We ran PBE on C54 TiSi2 (space group Fddd, #70) (under +2.4% of biaxial strain in the (001) plane) and found that its density of states within about 0.4 eV of the Fermi level is 0.370 states/eV per atom.
We ran LDA on Cd_Zn in hcp Zn (space group P6_3/mmc, #194) (6.25% Cd) and found that its density of states within about 0.4 eV of the Fermi level is 0.238 states/eV per atom.
We ran PBEsol on Pd substituting for Co in Fe7Co (space group Im-3m) (1 in 4) and found that its density of states within about 0.4 eV of the Fermi level is 0.871 states/eV per atom, its spin polarisation near the Fermi level is 13.86 %, its net spin moment of the cell is 71.79 μB and its largest spin moment on one atom is 2.439 μB.
We ran LDA on Ni substituting for Co in FeCo2Pt (space group C2/m) (8.33% Ni) and found that its density of states within about 0.4 eV of the Fermi level is 1.182 states/eV per atom, its spin polarisation near the Fermi level is -32.78 %, its net spin moment of the cell is 34.95 μB and its largest spin moment on one atom is 2.406 μB.
We ran PBEsol on Na2CdPb (space group F-43m, #216) and found that its density of states within about 0.4 eV of the Fermi level is 0.209 states/eV per atom.
We ran PBE on HfPtSe4 (space group P-3m1, #164) (remark: doubtful: the average over energy may be far from the value at the Fermi level itself, and can even change the other way) and found that its density of states within about 0.4 eV of the Fermi level is 0.129 states/eV per atom.
When NaScBi2Sb2 (space group Amm2, #38) is calculated with LDA, the density of states within about 0.4 eV of the Fermi level is 0.418 states/eV per atom.
We ran LDA on ordered NiAl0.75In0.25 (space group Im-3m, #229) and found that its density of states within about 0.4 eV of the Fermi level is 0.453 states/eV per atom.